Computed values

According to DFT-PBE, CrMnO3 (space group No. 148) has a density of 5.188 g/cm3, a mean nearest-neighbour distance of 1.977 Å, a length of lattice vector a of 5.039 Å, a c-axis lattice parameter of 13.53 Å and an average distance from the Mn site to its 3 nearest neighbors of 1.977 Å.